[r²SCAN + transition-state theory with a kT/h prefactor] near-interfacial V_O center in the SiO2 (amorphous)/β-Ga2O3(-201) stack, 5.1 Å into the amorphous SiO2 from interface 1, total charge 0, reaction: Si-Si + H2 → Si-H + H-Si (remark: one path at one site in one model; not checked against measurements): log10 of the ZPE-corrected reverse rate constant in s⁻¹ at 125 °C = -18.0, log10 of the ZPE-corrected reverse rate constant in s⁻¹ at 400 °C = -5.1
[r²SCAN + transition-state theory with a kT/h prefactor] near-interface Ge dangling bond with two Si and one Ge back-bonds at SiO2 on strain-relaxed Si0.5Ge0.5(001), 0.5 Å into the Si0.5Ge0.5 from interface 2, total charge +1, reaction: Ge-H + H in a bond of the channel → bare Ge + H2 (remark: one path at one site in one model; the same calculation in HSE06 missed its lab check): log10 of the ZPE-corrected reverse rate constant in s⁻¹ at 125 °C = 2.0, log10 of the ZPE-corrected reverse rate constant in s⁻¹ at 400 °C = 6.7
[r²SCAN+rVV10 + transition-state theory with a kT/h prefactor] SiO2 on Si(001) (model 3), Si dangling bond (backed by three Si, a centre of the Pb family) near the interface, 0.9 Å into the Si from interface 1, total charge 0, reaction: Si-H + HF → Si-F + H2 (remark: one path at one site in one model; the products have a lower arrangement; not checked against measurements): log10 of the ZPE-corrected reverse rate constant in s⁻¹ at 125 °C = -11.6, log10 of the ZPE-corrected reverse rate constant in s⁻¹ at 400 °C = -1.3
[RPBE + transition-state theory with a kT/h prefactor] a regular Si-N bond near the interface of nitrided SiO2 on the polar faces of 4H-SiC, 0.3 Å into the amorphous SiO2 from interface 1, the Si face, (0001), of 4H-SiC against nitrided SiO2, total charge 0, reaction: Si-N + HF → Si-F + H-N (remark: one path at one site in one model; an end point may not be fully relaxed; more than one step, with one saddle converged; not checked against measurements): log10 of the ZPE-corrected reverse rate constant in s⁻¹ at 125 °C = 4.8, log10 of the ZPE-corrected reverse rate constant in s⁻¹ at 400 °C = 8.4